First-principles data

r2SCAN+rVV10 run on a free-standing (110) film of 6 cation layers cut from tetragonal (P42/nmc) ZrO2, indexed on a 3.6 × 3.6 × 5.2 Å cell, at -3% biaxial strain, bare (remark: not checked against measurements; it may have no barrier to the lower form; only metastable) finished: surface stress along the cell's 4.93 Å edge (positive if tensile) = 5.19 N/m, surface stress perpendicular to the cell's 4.93 Å edge (positive if tensile) = 6.43 N/m, magnitude of the shear surface stress along the cell's 4.93 Å edge = 0.04 N/m